Q: What does GAM give for Ag5AuCu10 (space group Immm)?
A: The DOS within ~0.4 eV of E$_{F}$ is 0.282 states/eV per atom and the energy of mixing ΔE$_{mix}$ (reference states: Au$_{3}$Cu$_{5}$ and Ag$_{3}$Cu$_{5}$, both in space group Cmmm) is 0.045 meV per atom.

Q: What does BLYP give for Al$_{3}$NiCa$_{3}$Si$_{2}$ (space group P-62m) (remark: doubtful)?
A: The DOS within ~0.2 eV of E$_{F}$ is 0.459 states/eV per atom.

Q: What does HSE06 give for As substituting for Si (site 1 of 2) in Nb2IrPdSi2 (space group Pmc21) (1 in 8)?
A: The substitution energy is 0.88 eV.

Q: What does HSE06 give for a (010)-oriented surface of AgBaSbSe$_{3}$ (space group P2$_{1}$/m) (10.6 Å film)?
A: The computed smallest valence-to-conduction band gap at the same k-point is 1.608 eV.

Task: estimate the r2SCAN result for a neutral Ge-site vacancy (site 6 of 8) in SnGe$_{8}$Si$_{3}$ (space group Cm) (24-atom cell, from the pure elements) (remark: doubtful: a label or description may not fit the structure that was computed).
Answer: energy of formation 2.50 eV

Task: estimate the HISS result for InVHf$_{2}$ (space group P4/mmm).
Answer: DOS within ~0.4 eV of E$_{F}$ 0.704 states/eV per atom

Q: What does LDA give for a (100)-oriented surface of PdFeP (space group P4/nmm) (7.2 Å film) (remark: doubtful)?
A: The spin polarization near the Fermi level is -38.64 %.

Q: What does PET-MAD-S 1.6 (machine-learned potential) give for a Sn dopant on a Ta site (site 2 of 2) in TiW$_{3}$Ta$_{2}$C$_{6}$ (space group P4mm) (1 in 8)?
A: The substitution energy is 5.29 eV.

Q: What does optPBE-vdW give for CrVCl$_{4}$I$_{2}$ (space group C2/m) (remark: not the ground state)?
A: The V/N is 29.2 Å^3/atom.

Q: What does r²SCAN+SOC give for SnGa$_{3}$Ir$_{4}$Ca$_{2}$ (space group P-4m2)?
A: The DOS within ~0.4 eV of E$_{F}$ is 0.415 states/eV per atom.

Q: What does HSE06 give for a (11-20)-oriented film of PdPtMg$_{4}$Ge$_{2}$ (about 9 Å thick, with Hg for the outermost Mg)?
A: The work function φ is 4.41 eV.

Q: What does r²SCAN+D3(BJ)-ATM give for a neutral Ba vacancy (9-fold site) in Ba2MgP2 (space group Cmc21) (30-atom cell) (remark: doubtful: the moment doesn't fit the electron count, so bands are partly filled on this k-mesh)?
A: The total spin moment m$_{s}$ of the cell is 1.833 Bohr magnetons and the maximum site-projected spin moment is 0.364 Bohr magnetons.

Task: estimate the SevenNet-l3i5 (machine-learned potential) result for a (11-20)-oriented surface of PtCaP (space group P-6m2) (16.1 Å film).
Answer: surface energy γ 0.88 J/m^2

Task: estimate the PBEsol result for a (100)-oriented surface of Pb$_{2}$MgSSe$_{2}$ (space group Imm2) (6.1 Å film).
Answer: work function φ 4.20 eV

Task: estimate the r2SCAN result for a B dopant on an O site in MgO$_{2}$ (space group Pa-3) (1 in 32).
Answer: total spin moment m$_{s}$ of the cell 1 Bohr magnetons and maximum site-projected spin moment 0.141 Bohr magnetons

Task: estimate the PBEsol result for a Ca dopant on a Mg site in Rh$_{6}$WMg (space group P4/mmm) (1 in 4).
Answer: DOS within ~0.4 eV of E$_{F}$ 0.862 states/eV per atom

Task: estimate the mBEEF result for neutral B in an interstitial position in WTi$_{2}$ (space group I4/mmm) (27-atom cell, Ti-rich) (remark: doubtful: it includes the strain energy of another functional's geometry).
Answer: energy of formation 0.05 eV

Task: estimate the rev-vdW-DF2 result for a Sr dopant on a Ca site in Al$_{3}$PdCa$_{2}$ (space group P6$_{3}$/mmc) (1 in 12).
Answer: DOS within ~0.4 eV of E$_{F}$ 0.428 states/eV per atom

Task: estimate the HSE06 result for Si$_{5}$C$_{3}$ (space group P3m1) (remark: doubtful: it includes the strain energy of another functional's geometry).
Answer: enthalpy of formation 0.13 eV atom⁻¹

Q: What does r²SCAN+SOC give for CuAu$_{6}$ (space group P4/mmm)?
A: The DOS within ~0.4 eV of E$_{F}$ is 0.265 states/eV per atom.

Task: estimate the BLYP result for a (110)-oriented film of NiSe (about 9 Å thick).
Answer: work function φ 4.40 eV

Q: What does LDA give for the (100) surface of MgZn2S2Se (space group Imm2) (11.7 Å film)?
A: The electron affinity (EA) is 4.00 eV.

Q: What does r2SCAN give for the (001) surface of RbSbO2 (space group C2/c) (7.0 Å film)?
A: The surface energy γ is 0.31 J/m^2.

Task: estimate the r²SCAN+SOC result for a (010)-oriented surface of GaCu$_{2}$Y$_{2}$ (space group C2/c) (8.1 Å film).
Answer: computed E$_{g}$ 0.00 eV

Task: estimate the SCAN+rVV10 result for a Cu dopant on a Mg site in AlB2-type MgB$_{2}$ (6.25% Cu).
Answer: DOS within ~0.4 eV of E$_{F}$ 0.218 states/eV per atom

Q: What does PBEsol give for SnAg$_{2}$BaTe$_{2}$SSe (space group P1)?
A: The enthalpy of formation is -0.61 eV atom⁻¹.

Q: What does vdW-DF3-opt2 give for CsCl-type H$_{4}$NF?
A: The G$_{Hill}$ is 24.95 GPa, the Young's modulus E in the Hill approximation is 64.63 GPa, the C$_{11}$ is 91.32 GPa, the C$_{12}$ is 33.31 GPa, the C$_{44}$ is 22.55 GPa and the Poisson's ratio ν$_{H}$ in the Hill approximation is 0.295.

Q: What does rMS-RPBEl give for a Zn dopant on an Al site (15-fold site) in Al$_{2}$CrNb$_{3}$C$_{2}$ (space group P3m1) (1 in 8)?
A: The DOS within ~0.4 eV of E$_{F}$ is 0.445 states/eV per atom.

Task: estimate the r2SCAN result for a (100)-oriented surface of VOF (space group Pnma) (10.5 Å film).
Answer: electron affinity (EA) 3.99 eV

Task: estimate the HSE03 result for N substituting for O in a sheet of MoTlOCl4 (1 in 4).
Answer: IP 7.16 eV

Task: estimate the r2SCAN result for Nb substituting for V in VSe (space group Cmcm) (1 in 16) (remark: doubtful: the run may have ended in a false, metastable or unconverged electronic or spin state).
Answer: substitution energy 1.61 eV

Q: What does r²SCAN+SOC give for a (100)-oriented surface of Ti$_{2}$HfC (space group Cmmm) (4.6 Å film)?
A: The surface energy γ is 1.95 J/m^2.